Simulation summary

Formula & Symmetry & Method & Result \\
\hline
CsZr2(AsO4)3 & #167 & r²SCAN & self-trapped hole (STH) level above Ev 2.47 eV; energy gain upon hole self-trapping 0.916 eV \\
B2 ScPd & - & r2SCAN+rVV10 & bulk modulus 126 GPa \\